Computed values

## YCuSn in P4/nmm, No. 129
hybrid DFT (HSE06) results
calculated bandgap: 0.00 eV